DFT results

Crystal & Case & Functional & Ga-N distance (bond to the leaving group) [Å] & Magnitude of the imaginary frequency [cm-1] & Ga-F distance (forming bond) [Å] & Angle between the forming bond and the bond to the leaving group [degrees] \\
\hline
the first transition state in the aqueous cleavage of the Ga-N bond of Ga(NH2)2(NH3)-NHGa(NH2)2(NH3) (a cluster model of GaN) by HF with H3O⁺ & 3 further explicit waters, etchant at 1 mol/L, its parts already together, a path on which the metal first binds the new group; at this point: Ga-F forms & B3LYP-D4/C-PCM & 1.991 & 100 & 2.793 & 81 \\